Simulation summary

formula & space group & system & method & result \\
\hline
Sc4As3Se & Pm-3m, cubic & - & optB88-vdW & average DOS within approximately ±0.2 eV of the Fermi level 0.243 states/eV per atom \\
AgCuCl6 & P312 & - & HSE06 hybrid DFT & average DOS within approximately ±0.2 eV of the Fermi level 0.476 states/eV per atom \\
MoIr2Cu & P4/mmm & - & PBEsol+SOC & average DOS within approximately ±0.2 eV of the Fermi level 0.891 states/eV per atom; average Fermi velocity 4.646 10⁵ m/s \\
CaLi2 & Fd-3m, cubic & at the lattice parameters of CaAl2 & AM05 & average DOS within approximately ±0.2 eV of the Fermi level 0.831 states/eV per atom \\
PtCd2 & Cmcm, orthorhombic & - & GGA-PBEsol & average DOS within approximately ±0.2 eV of the Fermi level 0.332 states/eV per atom; shear modulus (VRH average) 33.77 GPa; E_Hill 93.08 GPa; Drude ħω_p (rms average over x, y and z) 7.018 eV; direction-averaged resistivity scaling figure of merit (ρ_0λ) 10.35 10⁻¹⁶ Ω m²; Poisson's ratio (Voigt–Reuss–Hill average) 0.378 \\
InGaPSb & P3m1 & -2% biaxial strain in the (0001) plane & DFT-LDA & average DOS within approximately ±0.2 eV of the Fermi level 0.194 states/eV per atom; average Fermi velocity 3.645 10⁵ m/s \\
Lu2ZrIn & P4/mmm, tetragonal & at the lattice parameters of Sc2ZrIn & HSE06 hybrid DFT & average DOS within approximately ±0.2 eV of the Fermi level 0.619 states/eV per atom \\
Ti2Nb & I4/mmm & - & GGA-PBEsol & average DOS within approximately ±0.2 eV of the Fermi level 1.633 states/eV per atom; average Fermi velocity 2.810 10⁵ m/s; Drude ħω_p (rms average over x, y and z) 5.136 eV; in-plane Drude plasma frequency 5.044 eV; bare c-axis plasma frequency ω_p,c 5.314 eV; direction-averaged resistivity scaling figure of merit (ρ_0λ) 6.603 10⁻¹⁶ Ω m² \\
WCrN & P4/nmm, tetragonal & - & OFR2 & average DOS within approximately ±0.2 eV of the Fermi level 0.454 states/eV per atom \\
HfTi2Li3 & P4/mmm & - & DFT-LDA & average DOS within approximately ±0.2 eV of the Fermi level 1.339 states/eV per atom; max. atomic spin moment m_s 0.000 μ_B \\
Cu2Ni & Cmcm, orthorhombic & - & r2SCAN+SOC & average DOS within approximately ±0.2 eV of the Fermi level 0.448 states/eV per atom \\
Zn2NiSi & P63/mmc, hexagonal & - & r2SCAN meta-GGA & average DOS within approximately ±0.2 eV of the Fermi level 0.277 states/eV per atom \\
ZrTiTa2Si2 & P4mm, tetragonal & - & HSE06 hybrid DFT & average DOS within approximately ±0.2 eV of the Fermi level 0.344 states/eV per atom \\
LaNi4Zn2 & I4/mmm, tetragonal & - & HSE12+SOC & average DOS within approximately ±0.2 eV of the Fermi level 0.371 states/eV per atom \\
Al2WMo & Fm-3m, cubic & - & r2SCAN meta-GGA & average DOS within approximately ±0.2 eV of the Fermi level 1.185 states/eV per atom; average Fermi velocity 4.567 10⁵ m/s \\
Hf3Ru2Co & P4/mmm, tetragonal & - & GGA-PBEsol & average DOS within approximately ±0.2 eV of the Fermi level 0.552 states/eV per atom; shear modulus (VRH average) 86.92 GPa; E_Hill 227.8 GPa; elastic constant C11 353.4 GPa; elastic constant C12 129.2 GPa; elastic constant C13 124.0 GPa \\